Formula	System	Method	Remark	Core-level Zr 3d5/2 binding-energy shift (relative to the substrate's own line) [eV]
hydroxylated monoclinic ZrO2(-111) surface (4.5 bridging OH/nm²)	surface Zr atom (bonded to 6 O; 1.3 Å below the adsorbate-free surface's top heavy atom) beside the adsorbed product of the step OH* + aniline → NHPh* + H2O, coverage 0.75 per nm²	PBEsol ΔSCF on r2SCAN+rVV10 geometries	its lab check passed, but had no case like this; the product may have lower forms; less sure for a transition metal in a compound	0.36